formula, case, theory, remark, bond dissociation energy at 0 K [eV]
InH3(NH3) → InH2(NH3) + H (gas phase), -, CCSD(T)//ωB97X-D3(BJ), not checked against measurements, 3.18
gas-phase dissociation 1-C4H8 → CH2CHCH2CH2 + H, parent molecule: 1-butene, ωB97M-V//ωB97X-D3(BJ), not checked against measurements, 4.29
gas-phase dissociation GeCl2(OMe) → GeCl2 + OCH3, -, B2GP-PLYP-D3(BJ)//ωB97X-D3(BJ), not checked against measurements, 1.75
gas-phase dissociation SeCl(NHMe) → SeCl + NHMe, -, ωB97M-V//ωB97X-D3(BJ), not checked against measurements, 2.46
gas-phase dissociation Hf(NMe2)(OH) → Hf(OH) + NMe2, -, ωB97M-V//ωB97X-D3(BJ), not checked against measurements, 3.85
dissociation of gaseous C3F8 into C2F5 and CF3, parent molecule: octafluoropropane, ωB97M-V//ωB97X-D3(BJ), not checked against measurements, 4.01
the gas-phase dissociation Pd(allyl)F → Pd(allyl) + F, -, ωB97M-V//ωB97X-D3(BJ), not checked against measurements, 4.32
dissociation of gaseous MgCl(SH) into MgCl and SH, -, PBE0-D3(BJ)//ωB97X-D3(BJ), not checked against measurements, 3.42